| formula | case | functional | remark | overall reaction energy, normalised to the number of atoms removed [eV] |
|---|---|---|---|---|
| bare amorphous Al2O3 | reaction Al* + 3 HCl(g) + 2 PMe3(g) → Al vacancy holding 3 H + AlCl3(PMe3)2(g) at a top Al atom (originally bonded to 3 O), 1.11 nm² cell | RPBE//r2SCAN+rVV10 | not checked against measurements; one patch of a glass that a learned potential made | -3.33 |